Crystal, System, Method, Remark, Stiffness matrix element C11 [GPa], Stiffness matrix element C12 [GPa], Stiffness matrix element C13 [GPa], Stiffness matrix element C33 [GPa], Stiffness matrix element C44 [GPa]
wurtzite GaN with Zn on 8.33% of the cation sites and Ti on 8.33% of the cation sites, "stress-free, one quasi-random Ga40Zn4Ti4N48 cell, single domain", DFT (LDA), not checked against measurements, 340, 142, 110, 361, 86
wurtzite AlN alloyed with Y at 33.3% of the cation sites, "no applied stress, one SQS realization with cell contents Al32Y16N48, uniformly poled (one domain)", DFT-r2SCAN, not checked against measurements, 255, 130, 120, 227, 77